r2SCAN gives Re2Ga3Ge3 (Cmmm, no. 65) a magnetic moment of 0.00 μB/atom.
r2SCAN+rVV10 predicts that HgIn2NbF6 (P-3, no. 147) has a magnetic moment of 0.00 μB/atom.
r2SCAN predicts that Sr2AgAu (Amm2, no. 38) has a magnetic moment of 0.00 μB/atom.
r2SCAN+rVV10 gives CoSbSe (Pmn21, no. 31) a magnetic moment of 0.00 μB/atom.